{"formula": "amorphous ZrSiO4", "case": "reaction Si-O + NH3 → Si-NH2 + H-O of one molecule with one Si-O bond, at one 1.68 Å bond picked for a low product, with the attacked Si bonded to 4 O, and the leaving O to 1 Si and 2 Zr at angles of 101° and 129° to the bond, with the molecule beside it, before it reacts", "xc": "r2SCAN+rVV10", "remark": "a learned potential made the glass; other bonds change too", "distance from the attacked Si to the leaving O [Å]": 1.66, "distance from the attacked Si to the molecule's N [Å]": 3.44, "distance from the molecule's N to the transferred H [Å]": 1.03, "distance from the leaving O to the transferred H [Å]": 4.90}
{"formula": "Si40O70 model of amorphous SiOₓ with x = 1.75", "case": "reaction Si-O + HBr → Si-Br + H-O of one molecule with one Si-O bond, post-reaction structure for a 1.63 Å scissile bond chosen as representative, where the attacked silicon had 4 O ligands and the leaving oxygen bound 2 Si at 137° to the bond", "xc": "r2SCAN+rVV10", "remark": "the glass is a bond-switching model", "distance from the attacked Si to the leaving O [Å]": 2.14, "distance from the attacked Si to the molecule's Br [Å]": 2.33, "distance from the molecule's Br to the transferred H [Å]": 2.45, "distance from the leaving O to the transferred H [Å]": 0.98}
{"formula": "low-density amorphous SiO2", "case": "reaction Si-O + H2 → Si-H + H-O of one molecule with one Si-O bond, in the product, at one 1.64 Å Si–O bond picked for a low product, with the attacked Si bonded to 4 O, and the leaving O to 2 Si at 134° to the bond", "xc": "r2SCAN+rVV10", "remark": "the glass is a bond-switching model", "distance from the attacked Si to the leaving O [Å]": 3.40, "distance from the attacked Si to the molecule's attacking H [Å]": 1.46, "distance from the molecule's attacking H to the transferred H [Å]": 3.21, "distance from the leaving O to the transferred H [Å]": 0.97}